DFT results

Compound	Space group	Functional	Surface energy per unit area [J m-2]
(001)-oriented Sc4Zr2Cu8Be12Zn3 surface	C2/m, no. 12	DFT-r2SCAN	1.87